First-principles data

Task: estimate the r2SCAN meta-GGA result for hexagonal CdSe in P6_3mc (wurtzite structure, in tension along [0001], other stresses relaxed).
Answer: elastic strain energy per atom under a tensile strain of 1% 0.5 meV per atom, elastic strain energy per atom under a tensile strain of 2.5% 3.3 meV per atom, elastic strain energy per atom under a tensile strain of 5% 13.4 meV per atom, elastic strain energy per atom under a tensile strain of 7.5% 30.3 meV per atom, elastic strain energy per atom under a tensile strain of 10% 53.7 meV per atom and elastic strain energy per atom under a tensile strain of 12.5% 83.0 meV per atom

Q: What does r2SCAN meta-GGA give for orthorhombic Mo2C in Pbcn (ζ-Fe2N-type structure, axes a < c < b, in tension along [010], other stresses relaxed) (remark: past the first instability in r2SCAN)?
A: The elastic strain energy per atom under a tensile strain of 12.5% is 177.5 meV per atom, the elastic strain energy per atom under a tensile strain of 15% is 239.2 meV per atom, the elastic strain energy per atom under a tensile strain of 17.5% is 302.5 meV per atom and the elastic strain energy per atom under a tensile strain of 20% is 364.4 meV per atom.

Task: estimate the r2SCAN meta-GGA result for cubic Cu in Fm-3m (in tension along [211], other stresses relaxed).
Answer: elastic strain energy per atom under a tensile strain of 1% 0.6 meV per atom, elastic strain energy per atom under a tensile strain of 2.5% 3.5 meV per atom, elastic strain energy per atom under a tensile strain of 5% 13.2 meV per atom and elastic strain energy per atom under a tensile strain of 7.5% 27.9 meV per atom

Q: What does r2SCAN meta-GGA give for orthorhombic PtSi in Pnma (MnP-type structure, axes b < a < c, in tension along [001], other stresses relaxed) (remark: in r2SCAN the structure is unstable, or nearly so, even before it's strained)?
A: The elastic strain energy per atom under a tensile strain of 12.5% is 116.0 meV per atom and the elastic strain energy per atom under a tensile strain of 13.1% is 124.9 meV per atom.